DFT results

According to r²SCAN+rVV10 with HSE06 band edges, MoSTe on Mo0.75W0.25S2 (remark: this method failed a lab check: barrier for holes) has a hole barrier from the lower sheet into the upper of -1.346 eV.
According to r²SCAN+rVV10 with HSE06 band edges, a bilayer with GeI2 on top of GaS (remark: this method failed a lab check: barrier for holes) has a hole barrier from the lower sheet into the upper of -0.557 eV.
At the r²SCAN+rVV10 with HSE06 band edges level, WSeS on In2Se3-oct (remark: this method failed a lab check: barrier for holes) shows a hole barrier from the lower sheet into the upper of -0.867 eV.
At the r²SCAN+rVV10 with HSE06 band edges level, a bilayer with PtSSe on top of WSeTe (remark: this method failed a lab check: barrier for holes) shows a hole barrier from the lower sheet into the upper of 1.239 eV.
At the r²SCAN+rVV10 with HSE06 band edges level, a bilayer with MgAl2S4 on top of MoTe2 (remark: this method failed a lab check: barrier for holes) shows a hole barrier from the lower sheet into the upper of 0.935 eV.
At the r²SCAN+rVV10 with HSE06 band edges level, a bilayer with WSTe on top of PtS2 (remark: unreliable, as it has next to no gap; this method failed a lab check: barrier for holes) shows a hole barrier from the lower sheet into the upper of -2.120 eV.
At the r²SCAN+rVV10 with HSE06 band edges level, a bilayer with WS2 on top of PdSe2 (remark: this method failed a lab check: barrier for holes) shows a hole barrier from the lower sheet into the upper of -0.151 eV.
At the r²SCAN+rVV10 with HSE06 band edges level, a bilayer with PbBi2Te4 on top of ZrSeS (remark: this method failed a lab check: barrier for holes) shows a hole barrier from the lower sheet into the upper of -0.594 eV.
According to r²SCAN+rVV10 with HSE06 band edges, a bilayer with MoSeS on top of ZrS2 (remark: this method failed a lab check: barrier for holes) has a hole barrier from the lower sheet into the upper of -0.678 eV.
According to r²SCAN+rVV10 with HSE06 band edges, a bilayer with WSeTe on top of MoSSe (remark: this method failed a lab check: barrier for holes) has a hole barrier from the lower sheet into the upper of -0.866 eV.
According to r²SCAN+rVV10 with HSE06 band edges, a bilayer with MoTeSe on top of HfS2 (remark: this method failed a lab check: barrier for holes) has a hole barrier from the lower sheet into the upper of -1.058 eV.
At the r²SCAN+rVV10 with HSE06 band edges level, a bilayer with InSe on top of WSeS (remark: this method failed a lab check: barrier for holes) shows a hole barrier from the lower sheet into the upper of 0.541 eV.
According to r²SCAN+rVV10 with HSE06 band edges, a bilayer with PtTe2 on top of HfSSe (remark: unreliable, as it has next to no gap; this method failed a lab check: barrier for holes) has a hole barrier from the lower sheet into the upper of -1.396 eV.
At the r²SCAN+rVV10 with HSE06 band edges level, a bilayer with W0.75Mo0.25S2 on top of WSTe (remark: this method failed a lab check: barrier for holes) shows a hole barrier from the lower sheet into the upper of 1.294 eV.
At the r²SCAN+rVV10 with HSE06 band edges level, a bilayer with ZrS3 on top of ZrNCl (remark: this method failed a lab check: barrier for holes) shows a hole barrier from the lower sheet into the upper of -0.777 eV.
According to r²SCAN+rVV10 with HSE06 band edges, a bilayer with GaS on top of MgPSe3 (remark: this method failed a lab check: barrier for holes) has a hole barrier from the lower sheet into the upper of 0.225 eV.
According to r²SCAN+rVV10 with HSE06 band edges, a bilayer with BiOBr on top of Bi2Te3 (remark: this method failed a lab check: barrier for holes) has a hole barrier from the lower sheet into the upper of 2.330 eV.
At the r²SCAN+rVV10 with HSE06 band edges level, HfS3 on GaS (remark: this method failed a lab check: barrier for holes) shows a hole barrier from the lower sheet into the upper of -0.256 eV.
At the r²SCAN+rVV10 with HSE06 band edges level, a bilayer with MoTeS on top of W0.25Mo0.75Te2 (remark: this method failed a lab check: barrier for holes) shows a hole barrier from the lower sheet into the upper of 1.083 eV.
According to r²SCAN+rVV10 with HSE06 band edges, a bilayer with MoO3 on top of HfSe3 (remark: unreliable, as it has next to no gap; this method failed a lab check: barrier for holes) has a hole barrier from the lower sheet into the upper of 2.533 eV.
According to r²SCAN+rVV10 with HSE06 band edges, a bilayer with ZnPS3 on top of WSe2 (remark: this method failed a lab check: barrier for holes) has a hole barrier from the lower sheet into the upper of 1.530 eV.
According to r²SCAN+rVV10 with HSE06 band edges, a bilayer with PtSTe on top of GaSe (remark: this method failed a lab check: barrier for holes) has a hole barrier from the lower sheet into the upper of -1.368 eV.
According to r²SCAN+rVV10 with HSE06 band edges, a bilayer with Sb2Te2Se on top of MoS2 (remark: this method failed a lab check: barrier for holes) has a hole barrier from the lower sheet into the upper of -0.982 eV.
At the r²SCAN+rVV10 with HSE06 band edges level, a bilayer with PtTeSe on top of HfSeS (remark: this method failed a lab check: barrier for holes) shows a hole barrier from the lower sheet into the upper of -0.472 eV.